Computed values

## tetragonal Ni6TlAlN2 (P4/mmm), neutral vacant Al site, relative to the pure elements, supercell of 40 atoms
PET-OMat-S (machine-learned potential) results
formation energy: 1.8 eV

## β-GaS (P63/mmc), neutral S vacancy, under +0.8% of biaxial strain in the (0001) plane, 32-atom cell, Ga-rich
PBE+D3(BJ) results
remark: doubtful
formation energy: 1.7 eV

## GeSiO4 (Cmmm), neutral Ge vacancy, 24-atom cell, from the pure elements
revPBE results
remark: doubtful: it includes the strain energy of another functional's geometry
formation energy: 9.1 eV

## BaSrNb2O6 (Fm-3m), neutral Ba interstitial, 30-atom cell, from the pure elements
revPBE results
remark: doubtful: it includes the strain energy of another functional's geometry
formation energy: 9.2 eV

## Ga4P3N (Amm2), neutral Ga-on-P antisite (site 1 of 2), 32-atom cell, from the pure elements
DFT-PBE results
remark: doubtful: it includes the strain energy of another functional's geometry
formation energy: 2.9 eV

## trigonal Na2PtC2 (P-3m1), neutral vacant Na site, relative to the pure elements, supercell of 30 atoms
DFT-PBE results
formation energy: 2.0 eV

## rhombohedral Si2CGe (R3m), neutral F interstitial, relative to the pure elements, supercell of 28 atoms
RPBE results
remark: doubtful: it includes the strain energy of another functional's geometry
formation energy: -3.4 eV

## tetragonal Zr2Al (I4/mcm), neutral N interstitial, 24-atom supercell, Al-rich conditions
r2SCAN+SOC results
remark: doubtful: it includes the strain energy of another functional's geometry
formation energy: -3.1 eV

## hexagonal La2TiMoN4 (P-6m2), neutral C interstitial, relative to the pure elements, supercell of 32 atoms
DFT-r2SCAN results
remark: doubtful: it includes the strain energy of another functional's geometry
formation energy: 3.5 eV

## rhombohedral GaAlAsSb (R3m), neutral vacant Al site, relative to the pure elements, supercell of 28 atoms
DFT-PBEsol results
formation energy: 2.8 eV

## trigonal CSi2 (P3m1), neutral O interstitial, 24-atom supercell, C-rich conditions
MACE-MPA-0 (machine-learned potential) results
remark: doubtful: the cells may differ in a second way, such as a distortion that only some of them made, so their differences needn't come from the stated change
formation energy: -3.2 eV

## rutile SnO2, neutral H interstitial, 24-atom supercell, Sn-rich conditions
DFT-PBE results
formation energy: 0.5 eV

## Sn5Ge11 (Pmm2), neutral Sn vacancy (site 2 of 3), 32-atom cell, Sn-rich
PET-OMat-S (machine-learned potential) results
formation energy: 2.0 eV

## rhombohedral PbHgS2 (R3m), neutral Hg-on-Pb antisite, relative to the pure elements, supercell of 28 atoms
PET-OMat-S (machine-learned potential) results
formation energy: 0.8 eV

## PdZnAl6 (Pmmm), neutral O interstitial, 32-atom cell, from the pure elements
DFT-PBEsol results
formation energy: -3.5 eV

## hexagonal Cu3Sn (P6_3/mmc), neutral H interstitial, 24-atom supercell, Cu-rich conditions
BLYP results
remark: doubtful: it includes the strain energy of another functional's geometry
formation energy: 1.3 eV